DFT results

Formula & Symmetry & Case & Theory & Net spin on all the B atoms [electrons] & Net spin on all the C atoms [electrons] & Net spin on all the Mg atoms [electrons] & Net spin on all the N atoms [electrons] \\
\hline
BN & F-43m & C on N's site next to Mg on B's site, charge -1, spin 1/2, about C3v symmetry & hybrid DFT (HSE06) & 0.03 & 0.64 & 0.09 & 0.24 \\